{"compound": "rhombohedral Ga2Sn3", "space_group": "R-3c", "method": "DFT-r2SCAN", "R at λ = 450 nm [%]": 83, "R at λ = 550 nm [%]": 81, "R at λ = 633 nm [%]": 83, "R at λ = 650 nm [%]": 83}
{"compound": "orthorhombic ScPd3Zn2", "space_group": "Cmmm", "method": "DFT-r2SCAN", "R at λ = 450 nm [%]": 49, "R at λ = 550 nm [%]": 55, "R at λ = 633 nm [%]": 54, "R at λ = 650 nm [%]": 54}
{"compound": "tetragonal Sr2Pd3Zn4Al", "space_group": "P-4m2", "method": "DFT-r2SCAN", "R at λ = 450 nm [%]": 57, "R at λ = 550 nm [%]": 68, "R at λ = 633 nm [%]": 70, "R at λ = 650 nm [%]": 71}
{"compound": "orthorhombic Mg8Ga3Ge2", "space_group": "Cmmm", "method": "DFT-r2SCAN", "R at λ = 450 nm [%]": 61, "R at λ = 550 nm [%]": 59, "R at λ = 633 nm [%]": 56, "R at λ = 650 nm [%]": 56}
{"compound": "hexagonal CrNi6Rh", "space_group": "P-6m2", "method": "DFT-r2SCAN", "R at λ = 450 nm [%]": 59, "R at λ = 550 nm [%]": 66, "R at λ = 633 nm [%]": 68, "R at λ = 650 nm [%]": 67}
{"compound": "Ag6(BO4)(SO4)", "space_group": "I41/amd", "method": "DFT-r2SCAN", "R at λ = 450 nm [%]": 20, "R at λ = 550 nm [%]": 16, "R at λ = 633 nm [%]": 15, "R at λ = 650 nm [%]": 15}
{"compound": "trigonal Pd2SnTe3", "space_group": "P-3m1", "method": "r2SCAN+rVV10", "R at λ = 450 nm [%]": 64, "R at λ = 550 nm [%]": 69, "R at λ = 633 nm [%]": 70, "R at λ = 650 nm [%]": 70}
{"compound": "Rh3Cu2Sb", "space_group": "P-3m1", "method": "DFT-r2SCAN", "R at λ = 450 nm [%]": 50, "R at λ = 550 nm [%]": 53, "R at λ = 633 nm [%]": 55, "R at λ = 650 nm [%]": 56}
{"compound": "MAX-phase niobium germanium carbide", "method": "DFT-r2SCAN", "R at λ = 450 nm [%]": 53, "R at λ = 550 nm [%]": 50, "R at λ = 633 nm [%]": 52, "R at λ = 650 nm [%]": 52}
{"compound": "tetragonal Cd2SnSiAs4", "space_group": "I-42m", "method": "r2SCAN+rVV10", "R at λ = 450 nm [%]": 37, "R at λ = 550 nm [%]": 34, "R at λ = 633 nm [%]": 33, "R at λ = 650 nm [%]": 33}
{"compound": "tetragonal FrKPo4", "space_group": "P4/mmm", "method": "r2SCAN+rVV10", "R at λ = 450 nm [%]": 69, "R at λ = 550 nm [%]": 69, "R at λ = 633 nm [%]": 69, "R at λ = 650 nm [%]": 69}
{"compound": "ScMgCu2", "space_group": "Fm-3m", "method": "DFT-r2SCAN", "R at λ = 450 nm [%]": 39, "R at λ = 550 nm [%]": 40, "R at λ = 633 nm [%]": 66, "R at λ = 650 nm [%]": 70}
{"compound": "tetragonal Sc2MnRh5B2", "space_group": "P4/mbm", "method": "DFT-r2SCAN", "R at λ = 450 nm [%]": 44, "R at λ = 550 nm [%]": 51, "R at λ = 633 nm [%]": 56, "R at λ = 650 nm [%]": 56}
{"compound": "tetragonal titanium aluminide (TiAl)", "space_group": "I4_1/amd", "method": "DFT-r2SCAN", "R at λ = 450 nm [%]": 51, "R at λ = 550 nm [%]": 55, "R at λ = 633 nm [%]": 55, "R at λ = 650 nm [%]": 55}
{"compound": "tetragonal Ti3Tc2Ag", "space_group": "P4/mmm", "method": "DFT-r2SCAN", "R at λ = 450 nm [%]": 59, "R at λ = 550 nm [%]": 57, "R at λ = 633 nm [%]": 53, "R at λ = 650 nm [%]": 53}
{"compound": "tetragonal CaRh2GaGe", "space_group": "I4mm", "method": "DFT-r2SCAN", "R at λ = 450 nm [%]": 47, "R at λ = 550 nm [%]": 50, "R at λ = 633 nm [%]": 52, "R at λ = 650 nm [%]": 52}
{"compound": "TiPd5Sb", "space_group": "P4/mmm", "method": "DFT-r2SCAN", "R at λ = 450 nm [%]": 60, "R at λ = 550 nm [%]": 65, "R at λ = 633 nm [%]": 66, "R at λ = 650 nm [%]": 66}
{"compound": "SrPdCu2", "space_group": "Pmmn", "method": "DFT-r2SCAN", "R at λ = 450 nm [%]": 50, "R at λ = 550 nm [%]": 50, "R at λ = 633 nm [%]": 54, "R at λ = 650 nm [%]": 55}
{"compound": "Fe4Pd4Pt", "space_group": "I4/mmm", "method": "DFT-r2SCAN", "R at λ = 450 nm [%]": 63, "R at λ = 550 nm [%]": 64, "R at λ = 633 nm [%]": 63, "R at λ = 650 nm [%]": 62}
{"compound": "tetragonal CuAuIn2Se4", "space_group": "I-42m", "method": "r2SCAN+rVV10", "R at λ = 450 nm [%]": 28, "R at λ = 550 nm [%]": 26, "R at λ = 633 nm [%]": 27, "R at λ = 650 nm [%]": 28}
{"compound": "monoclinic Y2Ga3Si2", "space_group": "C2/m", "method": "DFT-r2SCAN", "R at λ = 450 nm [%]": 61, "R at λ = 550 nm [%]": 61, "R at λ = 633 nm [%]": 61, "R at λ = 650 nm [%]": 61}
{"compound": "Y4Zn2In5", "space_group": "P2/m", "method": "DFT-r2SCAN", "R at λ = 450 nm [%]": 52, "R at λ = 550 nm [%]": 53, "R at λ = 633 nm [%]": 52, "R at λ = 650 nm [%]": 52}
{"compound": "tetragonal ThCu2Sn2", "space_group": "P4/nmm", "method": "DFT-r2SCAN", "R at λ = 450 nm [%]": 53, "R at λ = 550 nm [%]": 56, "R at λ = 633 nm [%]": 56, "R at λ = 650 nm [%]": 55}
{"compound": "tetragonal LaPdPtSi2", "space_group": "P4/nmm", "method": "DFT-r2SCAN", "R at λ = 450 nm [%]": 39, "R at λ = 550 nm [%]": 44, "R at λ = 633 nm [%]": 48, "R at λ = 650 nm [%]": 49}
{"compound": "trigonal NaTlAu2Te2", "space_group": "P-3m1", "method": "r2SCAN+rVV10", "R at λ = 450 nm [%]": 41, "R at λ = 550 nm [%]": 38, "R at λ = 633 nm [%]": 34, "R at λ = 650 nm [%]": 33}
{"compound": "Sr2Pb3", "space_group": "P4/mbm", "method": "DFT-r2SCAN", "R at λ = 450 nm [%]": 45, "R at λ = 550 nm [%]": 55, "R at λ = 633 nm [%]": 55, "R at λ = 650 nm [%]": 55}
{"compound": "orthorhombic Ca3LaAu2", "space_group": "Pmc2_1", "method": "DFT-r2SCAN", "R at λ = 450 nm [%]": 60, "R at λ = 550 nm [%]": 63, "R at λ = 633 nm [%]": 64, "R at λ = 650 nm [%]": 64}
{"compound": "monoclinic ScPt2Si2", "space_group": "C2/m", "method": "DFT-r2SCAN", "R at λ = 450 nm [%]": 43, "R at λ = 550 nm [%]": 47, "R at λ = 633 nm [%]": 51, "R at λ = 650 nm [%]": 52}
{"compound": "orthorhombic CaRuZn", "space_group": "Imma", "method": "DFT-r2SCAN", "R at λ = 450 nm [%]": 57, "R at λ = 550 nm [%]": 59, "R at λ = 633 nm [%]": 59, "R at λ = 650 nm [%]": 58}
{"compound": "La3RhZn", "space_group": "C2/m", "method": "DFT-r2SCAN", "R at λ = 450 nm [%]": 52, "R at λ = 550 nm [%]": 59, "R at λ = 633 nm [%]": 60, "R at λ = 650 nm [%]": 61}
{"compound": "tetragonal Sr2Ni4Ga3Si", "space_group": "P-4m2", "method": "DFT-r2SCAN", "R at λ = 450 nm [%]": 50, "R at λ = 550 nm [%]": 63, "R at λ = 633 nm [%]": 66, "R at λ = 650 nm [%]": 66}
{"compound": "Cu6Zn5", "space_group": "Immm", "method": "DFT-r2SCAN", "R at λ = 450 nm [%]": 53, "R at λ = 550 nm [%]": 71, "R at λ = 633 nm [%]": 80, "R at λ = 650 nm [%]": 81}